Calculated properties

[Boltzmann equation in r²SCAN+rVV10] Ga₂Cu₂Te₃S (C2): Wigner coherence term as a fraction of the total lattice thermal conductivity at 300 K (r2SCAN, Boltzmann transport) = 0.76 %, anisotropy factor κ_lat(max)/κ_lat(min) at T = 300 K from the BTE with the r2SCAN meta-GGA = 1.07, lowest directional κL at 300 K (r2SCAN, phonon BTE) = 7.83 W/mK, mode-averaged phonon linewidth normalized by frequency at 300 K in r2SCAN with van der Waals corrections = 1.3 %, average lattice thermal conductivity at 300 K from the Boltzmann transport equation with r2SCAN = 8.10 W/mK
[DFT (PBEsol)] Ti₂Si₂O₇ (C2/m): V/N = 11 Å³ per atom
[r2SCAN meta-GGA] A15 Mo3Al (Pm-3n), (111) surface: surface energy σ = 3.3 J/m²
[r2SCAN meta-GGA] Zr4ZnGa3 (Pmm2): computed band gap Eg = 0.0 eV